DFT results

Crystal & Symmetry & System & measured & Functional & Result \\
\hline
BaPb$_{3}$Al$_{2}$Bi$_{2}$O$_{12}$ & I4mm, No. 107 & - & - & PBEsol & formation energy -1.64 eV/atom \\
Ga$_{6}$P$_{5}$As & P$\bar{4}$m2, No. 115 & under uniaxial strain of +1% in the [100] direction, other dimensions fixed & - & revPBE & directionally averaged hole effective mass (harmonic mean) 0.203 m_0 \\
zinc-blende indium mononitride & - & - & InN (P63mc): Debye temperature = 660 K (calorimetric, fit over narrow temperature range, heat capacity Debye fit) & LDA & transverse elastic wave velocity in the polycrystal 2.759 km s⁻¹; θ$_{D}$^el 370.0 K \\
ZrSiO$_{4}$ (zirconium(IV) silicate) & I4$_{1}$/amd, No. 141 & - & - & HSE06@PBE & calculated direct band gap 7.222 eV \\